Calculated properties

When the reaction HI* → H* + I* on Al/Ni-terminated NiAl(110) precovered with 7.5 I per nm² (0.94 nm² cell) is calculated with harmonic transition-state theory on optB88-vdW//rev-vdW-DF2 (remark: the same calculation in rev-vdW-DF2 missed its lab check on clean surfaces' barriers; the layer rearranges into a higher form than its reference, and a lower one may exist; the barrier may be too high, as the path starts above the reactants' lowest state), the log10 k<sub>b</sub> (s⁻¹ per site, unit coverages) at 300 °C is 7.5.

We ran HSE06-D3(BJ)//r²SCAN+rVV10 with a CCSD(T) cluster correction on the etch step (*O)2SiF2 + H2O(g) → (*O)SiF2(OH) + *OH (H2O breaking the Si-O back bond; once the site has reacted with 1 HF) on α-cristobalite SiO<sub>2</sub>(101) with 4.9 NH<sub>2</sub> per 100 Å² (1.63 nm² cell) (remark: not checked against measurements; the surface is metastable, as it has a lower form) and found that its energy of adsorption before reaction (negative = favourable) is -0.43 eV and its ΔE (separated reactants → product) is 0.16 eV.

We ran harmonic transition-state theory on RPBE//rev-vdW-DF2 on the reaction Co(acac)3* → Co(CH3C(O)CHC(CH2)O)(acac)2* + H* on Co/Si-terminated CoSi(100) precovered with 14.1 Si per nm² (1.56 nm² cell, acac: acetylacetonate) (remark: the surface itself rearranges; may be too fast, as any rise to the separated fragments isn't counted) and found that its log10 of the reactive sticking coefficient at 300 °C is -28.7.

When a free-standing (100) film of 6 cation layers cut from polar orthorhombic (Pca21) Hf0.5Zr0.5O2 (polar axis c, Hf and Zr in alternate planes, 1×2 cell, bare, doped with 1 Zn for Hf and 1 O vacancy per 51 Å² cell, dopants in the outermost cation layer at the face with the lower vacuum level before doping) is calculated with one-shot HSE06 on r²SCAN+rVV10 orbitals and geometries (remark: the same calculation in r2SCAN+rVV10 missed its lab check; the doped film is only metastable with the dopants in the middle; includes a rearrangement of a face with the dopants in the middle), the segregation energy relative to the film midplane, with E<sub>seg</sub> < 0 meaning segregation is favourable is -1.506 eV per Zn.

We ran ωB97M-V/C-PCM//B3LYP-D4 on the aqueous oxidation of the Si-H bond of SiH(SiH3)2-H (a cluster model of silicon) by H2O2 with HF (3 further explicit waters, etchant at 1 mol/L, its parts already together, one-step oxidation) (remark: this method missed its lab check) and found that its activation free energy at 25 °C (largest rise from the reactants or any earlier minimum) is 151.3 kJ mol⁻¹ and its log10 of the pseudo-first-order Eyring rate constant per bond in s⁻¹ at 25 °C and 1 mol/L preassociated etchant is -13.7.

We ran HISS on the oxygen interstitial adjacent to a silicon vacancy in 4H-CSi (on the quasi-cubic site of Si, net spin 1 μB at charge -1 and 0 μB at charge -2, in a metastable form at charge -1) (remark: the same atoms are lower as another defect; such values missed their lab check) and found that its photoluminescence linewidth at 0 K for recombination of a valence-band hole with the defect in charge state -2 is 0.47 eV.

When a gallium vacancy adjacent to a substitutional boron impurity at the gallium site in GaN (charge -1, C1 symmetry, local vibrational mode: the 2nd highest of 6 found about its light atoms) is calculated with DFT (r2SCAN) (remark: may lie within the host's longitudinal optical band), the harm. freq. is 762 cm-1.

When a substitutional vanadium impurity at the germanium site in hexagonal GeO<sub>2</sub> is calculated with DD-RSH-CAM (remark: this method missed its lab check on levels), the PL FWHM (300 K, electron capture, initial charge +1) is 0.98 eV.

When an excess oxygen atom in a-Ru<sub>80</sub>P<sub>20</sub> (in one cell, at the highest saddle of the easiest endless path, with nearby atoms Ru 1.99, Ru 2.02, Ru 2.03, Ru 2.20, Ru 2.32 Å away, without zero-point energy) is calculated with PBEsol on rescaled r²SCAN geometries (remark: not checked against measurements; for H in metallic glasses such barriers are mostly above the measured ones; a learned potential made the glass), the energy barrier to permeation per permeating atom measured from gas-phase O<sub>2</sub> (S = 1) is 0.69 eV and the E<sub>a</sub>,diff is 1.29 eV.

When a Cl atom (bonded to Hf; one of 4 alike) of intact adsorbed HfCl4 on β-Si<sub>3</sub>N<sub>4</sub> (0001) covered by 6.0 F and 6.0 NH per square nanometre (coverage 0.67 per nm²) is calculated with r²SCAN ΔSCF on r²SCAN+rVV10 geometries (remark: not checked against measurements), the ΔBE(Cl 2p3/2) vs. Cl bonded to Hf in HfCl<sub>4</sub>(g) is -1.42 eV, the initial-state contribution to the Cl 2p3/2 core-level shift relative to Cl bonded to Hf in gas-phase HfCl<sub>4</sub> is -0.54 eV and the core-hole screening part of the Cl 2p3/2 CLS relative to Cl bonded to Hf in an isolated HfCl<sub>4</sub> molecule is -0.88 eV.

When a vacancy of Hf next to interstitial H in monoclinic HfO2 [P21/c] (net spin 0 μB at charge +1 and 1 μB at charge 0, in a metastable form at charge 0) is calculated with DD-r²SCAN, the ε(0/+) − E<sub>v</sub> is 1.92 eV and the E<sub>c</sub> − ε(0/+) is 4.66 eV.

When dissolved Ag in RhAl [Pm-3m] (rich limits set by the pure elements or spontaneous vacancies, ignoring other compounds) is calculated with DFT (r2SCAN) (remark: this method missed its lab check; this route is in doubt), the activation energy for Rh-vacancy-mediated diffusion at equilibrium under Rh-rich conditions, referenced to the most stable site is 7.60 eV and the Al-rich equilibrium activation enthalpy of diffusion via V_Rh, with its most stable site as the zero of energy is 3.34 eV.

We ran ωB97M-V/SMD//B3LYP-D4 on the aqueous cleavage of the Si-O bond of Si(NH2)(OH)2-OSiH3 (a cluster model of silicon oxynitride) by acid hydrolysis with H3O⁺ (3 further explicit waters, etchant at 1 mol/L, associative path) (remark: this method missed its lab check) and found that its relative Gibbs energy of the third transition state (hydrogen transfer, 25 °C, separated reactants = 0) is 10.4 kJ mol⁻¹.

We ran r²SCAN+rVV10//rev-vdW-DF2 on the sublimation 1/2 La2(OtBu)2(C5H5)4(s) → LaC14H19O(g) (molecular crystal, space group P21/c, 2 formula units per primitive cell, hypothetical packing copied from the Er analogue) (remark: the same calculation in rev-vdW-DF2 missed its lab check on differences between like compounds) and found that its sublimation energy at 0 K without ZPE is 193.6 kJ mol⁻¹ and its sublimation enthalpy ΔH<sub>sub</sub> at 298 K is 186.0 kJ mol⁻¹.

When an O atom (bonded to 2 In, 1 Ga and 1 Zn; 2.76 Å from the defect) at an O vacancy (charge 0; the missing O was bonded to 1 In and 2 Ga; nearest metals Ga at 1.1 Å, Ga at 1.7 Å, In at 2.6 Å, In at 3.0 Å and Zn at 3.3 Å) in amorphous In-Ga-Zn oxide (In:Ga:Zn = 2:1:1) is calculated with LAK on r²SCAN geometries (remark: such values missed their lab check; a learned potential made the glass; the sign means little, as η is near 1), the electric quadrupole coupling constant C_Q of the O-17 nucleus is -3.11 MHz.

We ran r²SCAN on r²SCAN+rVV10 geometries on reacted SiH3(NiPr2) (split into C6H14NSi (on Ta) and 3 × H (on Ta)) on bare Ta(110) (coverage 0.81 per nm²) (remark: other products may be lower) and found that its electron work function (EWF) with adsorbate is 4.20 eV.